Simulation summary

r2SCAN meta-GGA run on GdRu2Si2 (gadolinium ruthenium silicide) (I4/mmm, No. 139) finished: Si 3p orbital occupancy per atom = 2.7, band center ε_3p − E_F of occupied Si states = -3.51 eV
r2SCAN meta-GGA run on La2CuAu3Al4 intermetallic (P-4m2, No. 115) finished: Au 5d orbital occupancy per atom = 9.5, band center ε_5d − E_F of occupied Au states = -5.47 eV, Al 3p orbital occupancy per atom = 2.3, band center ε_3p − E_F of occupied Al states = -2.82 eV
r2SCAN meta-GGA run on LaCoGa4 intermetallic (Cmcm, No. 63) finished: La 5d orbital occupancy per atom = 2.4, band center ε_5d − E_F of occupied La states = -2.60 eV, La 4f orbital occupancy per atom = 0.2, band center ε_4f − E_F of occupied La states = -1.58 eV, Co 3d orbital occupancy per atom = 8.0, band center ε_3d − E_F of occupied Co states = -1.47 eV
r2SCAN meta-GGA run on FeCoGaAl intermetallic (Pmmm, No. 47) finished: Ga 4p orbital occupancy per atom = 2.5, band center ε_4p − E_F of occupied Ga states = -4.36 eV, Al 3p orbital occupancy per atom = 2.3, band center ε_3p − E_F of occupied Al states = -4.34 eV
r2SCAN meta-GGA run on Rb2SrSnO4 (rubidium strontium tin oxide) (I-4, No. 82) finished: Rb 4p orbital occupancy per atom = 6.0, occupied Rb 4p band centre relative to the VBM = -9.41 eV, Sn 5s orbital occupancy per atom = 0.7, occupied Sn 5s band centre relative to the VBM = -4.69 eV, Sn 5p orbital occupancy per atom = 1.0, occupied Sn 5p band centre relative to the VBM = -2.05 eV
r2SCAN meta-GGA run on CsCuCdF6 (cesium copper cadmium fluoride) (Imma, No. 74) finished: Cs 5p orbital occupancy per atom = 6.0, occupied Cs 5p band centre relative to the VBM = -4.99 eV, Cu 3d orbital occupancy per atom = 8.7, occupied Cu 3d band centre relative to the VBM = -3.59 eV, Cd 4d orbital occupancy per atom = 9.9, occupied Cd 4d band centre relative to the VBM = -5.05 eV
r2SCAN meta-GGA run on Ba1 Br2 C1 N2 Sr1 (Cm, No. 8) finished: Br 4p orbital occupancy per atom = 5.8, occupied Br 4p band centre relative to the VBM = -1.86 eV
r²SCAN+U run on LaMoO4 (lanthanum molybdenum oxide) (I4_1/a, No. 88) finished: La 5d orbital occupancy per atom = 1.1, occupied La 5d band centre relative to the VBM = -5.07 eV, La 4f orbital occupancy per atom = 0.2, occupied La 4f band centre relative to the VBM = -4.07 eV, Mo 4d orbital occupancy per atom = 3.6, occupied Mo 4d band centre relative to the VBM = -5.42 eV
r2SCAN meta-GGA run on LaYPdAg intermetallic (Amm2, No. 38) finished: La 5d orbital occupancy per atom = 2.3, band center ε_5d − E_F of occupied La states = -2.02 eV, La 4f orbital occupancy per atom = 0.2, band center ε_4f − E_F of occupied La states = -2.00 eV, Y 4d orbital occupancy per atom = 1.9, band center ε_4d − E_F of occupied Y states = -1.80 eV
r2SCAN meta-GGA run on Fe3PdAs8 (iron palladium arsenide) (P2/m, No. 10) finished: Fe 3d orbital occupancy per atom = 7.0, band center ε_3d − E_F of occupied Fe states = -1.90 eV, Pd 4d orbital occupancy per atom = 9.0, band center ε_4d − E_F of occupied Pd states = -4.19 eV, As 4s orbital occupancy per atom = 1.7, band center ε_4s − E_F of occupied As states = -11.15 eV
r2SCAN meta-GGA run on Ba2LuAuO6 (Fm-3m) finished: Au 5d orbital occupancy per atom = 8.1, occupied Au 5d band centre relative to the VBM = -5.33 eV, O 2p orbital occupancy per atom = 5.1, occupied O 2p band centre relative to the VBM = -1.71 eV
r2SCAN meta-GGA run on TiTaSn4 intermetallic (I4/mcm, No. 140) finished: Sn 5p orbital occupancy per atom = 2.7, band center ε_5p − E_F of occupied Sn states = -2.85 eV
r2SCAN meta-GGA run on Rh2AuZn9 (P4/mmm) finished: Rh 4d orbital occupancy per atom = 8.9, band center ε_4d − E_F of occupied Rh states = -2.54 eV, Au 5d orbital occupancy per atom = 9.8, band center ε_5d − E_F of occupied Au states = -5.46 eV, Zn 3d orbital occupancy per atom = 10, band center ε_3d − E_F of occupied Zn states = -7.81 eV
r2SCAN meta-GGA run on Cu1 O6 Sb1 Sc2 (R3, No. 146) finished: Sb 5p orbital occupancy per atom = 1.1, occupied Sb 5p band centre relative to the VBM = -7.00 eV, O 2p orbital occupancy per atom = 5.0, occupied O 2p band centre relative to the VBM = -4.83 eV
r2SCAN meta-GGA run on Hf2ZrNi4As4 (hafnium zirconium nickel arsenide) (Pm, No. 6) finished: Hf 5d orbital occupancy per atom = 3.2, band center ε_5d − E_F of occupied Hf states = -3.34 eV, Zr 4d orbital occupancy per atom = 3.2, band center ε_4d − E_F of occupied Zr states = -3.11 eV, Ni 3d orbital occupancy per atom = 8.9, band center ε_3d − E_F of occupied Ni states = -2.31 eV
r2SCAN meta-GGA run on Mg2PdGa intermetallic (P6_3/mmc, No. 194) finished: Pd 4d orbital occupancy per atom = 9.4, band center ε_4d − E_F of occupied Pd states = -3.60 eV, Ga 4s orbital occupancy per atom = 1.5, band center ε_4s − E_F of occupied Ga states = -6.44 eV, Ga 4p orbital occupancy per atom = 3.0, band center ε_4p − E_F of occupied Ga states = -2.65 eV